DFT results

Formula, Method, Remark, E_seg relative to the most stable bulk Al site (negative = bound) [eV]
grain boundary diffusion of Cu along the Σ5 (210)[001] symmetric tilt grain boundary in fcc Al, r2SCAN meta-GGA, this method missed its lab check, -0.57